Simulation summary

We ran PBEsol on the (110) surface of BeH2 in I-42d (slab thickness = 13.9 Å) and found that its ionisation energy is 7.39 eV. We ran LDA on the (11-20) surface of BeZn2SeTe2 in P3m1 (slab thickness = 10.2 Å) and found that its ionisation energy is 5.59 eV. We ran vdW-DF3-opt2 on a (010)-oriented film of CdGeN2 (~14 Å thick, indexed on the ordered crystal's axes, outermost Cd replaced by Hg) and found that its ionisation energy is 6.12 eV. We ran rMS-RPBEl on the (010) surface of InAl4PAs4 in Cm (slab thickness = 8.1 Å) and found that its ionisation energy is 5.38 eV. When the (001) surface of YAgSe2 in P-42_1m (slab thickness = 12.8 Å) is calculated with rSCAN, the ionisation energy is 5.53 eV. We ran TM on a sheet of Sn3PtS8 in R-3m (2 layers) and found that its ionisation energy is 6.51 eV. We ran r2SCAN+rVV10 on a two-dimensional (2D) nanosheet of In2SiS3 in P-1 (layer count 2) and found that its ionisation energy is 5.07 eV. We ran HSE06 on the (101) surface of MgGa2Te4 in I-42m (slab thickness = 21.4 Å) and found that its ionisation energy is 5.87 eV. We ran HISS on the (010) surface of Cd4HgS4Te in Cm (slab thickness = 8.4 Å) and found that its ionisation energy is 6.54 eV. We ran r2SCAN on the (001) surface of Fr2HgF2Cl2 in I4/mmm (slab thickness = 8.0 Å) and found that its ionisation energy is 5.85 eV. In the lab, CuInS2 (I-42d) shows an ionisation energy of 5.05 eV. When the (100) surface of CuInS2 in Pnma (slab thickness = 19.2 Å) is calculated with PBEsol+D3, the ionisation energy is 5.73 eV. We ran HSEsol on a (001)-oriented film of HfSnO4 (~10 Å thick, indexed on the ordered crystal's axes, outermost O replaced by S) and found that its ionisation energy is 7.31 eV. We ran HSE06 on the (010) surface of Ga2Si2O7 in P21/c (4.7 Å film) and found that its ionisation energy is 8.58 eV. When the (100) surface of Zn5SSe2Te2 in I-4m2 (8.2 Å film) is calculated with HSE06, the ionisation energy is 5.75 eV. When the (010) surface of InAlS2 in Ima2 (slab thickness = 18.0 Å) is calculated with HSE06, the ionisation energy is 5.26 eV. When a two-dimensional (2D) nanosheet of CdSn7O8 in Pmm2 (layer count 2) is calculated with LDA (remark: doubtful), the ionisation energy is 4.56 eV.